Computed values

When tetragonal chromous bromide (CrBr2) (P42/mnm, tetragonal) is calculated with r2SCAN+rVV10, the maximum magnetic moment on an individual atom is 3.57 μ_B, the Js is 0.58 T and the E(lowest non-FM order) − E(FM) is 15 meV per magnetic atom.
When anti-Ruddlesden-Popper Ca4Sb2O (I4/mmm, tetragonal) is calculated with a calculation of effective masses (r2SCAN on HSE06's structure, without spin-orbit coupling), the mh* along the lightest direction is 0.38 m_0, the largest principal effective mass of holes is 0.71 m_0, the energy separation to the next band at the valence band maximum is 0.00 eV, the minimum energy separation to the next conduction band for states near the CBM is 0.48 eV, the minimum splitting between the top two valence bands near the VBM is 0.00 eV and the average effective mass of the heavier carrier (r2SCAN) is 0.45 m_0.